Calculated properties

Within MACE-MPA-0 (machine-learned potential), Ga1 Mn3 N1 (space group Pm-3m) (applied [110]–[001] shear of +5.4%) is found to have an E(ε) − E(0) of 8.029 meV/atom and a τ of 4.297 GPa. Within PET-OMAD-S (machine-learned potential), InGa5N6 (space group Cm) (+1% uniaxial strain along [001]) is found to have an E(ε) − E(0) of 1.092 meV/atom and a σ (uniaxial, tension positive) of 2.886 GPa. ordered GeS0.25Se0.75 (space group Pm) (ε_biax = -2% in the (001) plane) was studied in LDA, where its E(ε) − E(0) equals 6.626 meV/atom and its average in-plane stress (tensile positive) equals -2.623 GPa. Within PET-MAD-S 1.6 (machine-learned potential), C1 Si1 (space group P3m1) (ε_biax = +2.4% in the (10-10) plane) is found to have an E(ε) − E(0) of 17.77 meV/atom and an average in-plane stress (tensile positive) of 11.21 GPa. Within SevenNet-0 (machine-learned potential), Fe1 Mn1 Ni9 Pt1 (space group P4mm) (applied [001]–[110] shear of +3%) is found to have an E(ε) − E(0) of 2.829 meV/atom and a τ of 2.638 GPa. Within PET-OMat-S+D3(BJ) (machine-learned potential), Cs1 F4 H2 K1 (space group I422) ((001) biaxial strain, ε∥ = +2.4%, ε⊥ = 0) is found to have an E(ε) − E(0) of 3.366 meV/atom and an average in-plane stress (tensile positive) of 1.293 GPa. Within LDA, cubic ScN (ε_biax = -1.5% in the (001) plane) is found to have an E(ε) − E(0) of 7.955 meV/atom and an average in-plane stress (tensile positive) of -8.128 GPa. alpha-CsCl (ε_biax = +1% in the (111) plane) was studied in SevenNet-0 (machine-learned potential), where its E(ε) − E(0) equals 0.368 meV/atom and its average in-plane stress (tensile positive) equals 0.158 GPa. RuV2NbO8 (space group Cm) (+2.25% uniaxial strain along [001]) was studied in PET-OMat-S (machine-learned potential), where its E(ε) − E(0) equals 3.551 meV/atom and its σ (uniaxial, tension positive) equals 3.788 GPa. Cu2 K1 Se4 Ta1 (space group Ama2) (ε_biax = -2% in the (010) plane) was studied in PBEsol, where its E(ε) − E(0) equals 5.011 meV/atom. Ba2TiRuO6 (space group P4/mmm) (-1.5% biaxial strain in the (001) plane) was studied in PET-OMat-S (machine-learned potential), where its E(ε) − E(0) equals 5.778 meV/atom and its average in-plane stress (tensile positive) equals -4.869 GPa. Cr1 N2 W1 (space group P-3m1) (+2% strain along [0001], no Poisson relaxation) was studied in SevenNet-l3i5 (machine-learned potential), where its E(ε) − E(0) equals 11.72 meV/atom and its σ (uniaxial, tension positive) equals 20.59 GPa. ordered Ga0.8Al0.2As (space group I-4) (ε_biax = -2.4% in the (001) plane) was studied in PBEsol (remark: doubtful), where its E(ε) − E(0) equals 9.787 meV/atom. Within PBEsol, In1 N2 Y1 (space group P2_1/m) (ε_biax = -1.5% in the (010) plane) is found to have an E(ε) − E(0) of 7.002 meV/atom and an average in-plane stress (tensile positive) of -5.594 GPa. Within MACE-MPA-0 (machine-learned potential), ordered W0.5Mo0.5N (space group Imm2) (-1% uniaxial strain parallel to [010]) is found to have an E(ε) − E(0) of 2.650 meV/atom and a σ (uniaxial, tension positive) of -8.590 GPa. Within SevenNet-l3i5 (machine-learned potential), Ge2 Ni6 P1 (space group P-62m) (ε_biax = -1% in the (0001) plane) is found to have an E(ε) − E(0) of 0.629 meV/atom and an average in-plane stress (tensile positive) of -0.908 GPa. Within PBEsol, TiNb3CN3 (space group P4/mmm) (+2% biaxial strain in the (001) plane, other dimensions held) (remark: doubtful) is found to have an E(ε) − E(0) of 18.05 meV/atom. Within PET-OMAD-S (machine-learned potential), wurtzite ZnO (space group P63mc) (+2% uniaxial strain along [0001]) is found to have an E(ε) − E(0) of 1.976 meV/atom and a σ (uniaxial, tension positive) of 2.799 GPa. Sn2Ge5Si (space group P3m1) (+2.25% uniaxial strain along [0001]) was studied in PET-OMat-S (machine-learned potential), where its E(ε) − E(0) equals 4.373 meV/atom and its σ (uniaxial, tension positive) equals 2.325 GPa. Within SevenNet-l3i5 (machine-learned potential), Re1 W1 (space group Cmmm) (ε_biax = +1% in the (100) plane) is found to have an E(ε) − E(0) of 1.960 meV/atom and an average in-plane stress (tensile positive) of 2.032 GPa. Within PET-OMAD-S (machine-learned potential), Mo3 Nb3 W1 (space group R3m) (ε_biax = +2% in the (0001) plane) is found to have an E(ε) − E(0) of 13.45 meV/atom and an average in-plane stress (tensile positive) of 6.355 GPa. m-ZrO2 (ε_biax = -1.5% in the (001) plane) was studied in MACE-MPA-0 (machine-learned potential), where its E(ε) − E(0) equals 5.874 meV/atom and its average in-plane stress (tensile positive) equals -5.157 GPa. Bi1 Fe1 Mo1 P1 (space group P3m1) (applied [0001]–[1-100] shear of +3.38%) was studied in SCAN (remark: doubtful: it includes the strain energy of another functional's geometry), where its E(ε) − E(0) equals 5.645 meV/atom. Within PET-MAD-S 1.6 (machine-learned potential), Ba3 O9 Ti2 Zr1 (space group P4/mmm) (ε_biax = +0.5% in the (001) plane) is found to have an E(ε) − E(0) of 0.698 meV/atom and an average in-plane stress (tensile positive) of 1.641 GPa.